Simulation summary

Crystal; Space group; System; Theory; ZPL (h⁺ capture at q = 0) [eV]; Lattice reorganization energy λ (h⁺ capture, initial q = 0) [eV]; Mean phonon energy ħω for hole capture at q = 0 [meV]; Lower bound on the Huang–Rhys factor S for hole capture in charge state 0; Crossing-point barrier for nonradiative multiphonon hole capture by the center in charge state 0 [eV]; Luminescence peak if a centre of charge 0 captures a hole radiatively [eV]
NaY(PO4)F; C2/m, monoclinic; point defect Mg_Na; r2SCAN with HSE06 band edges; 6.43; 1.69; 47; 35.6; 3.31; 4.73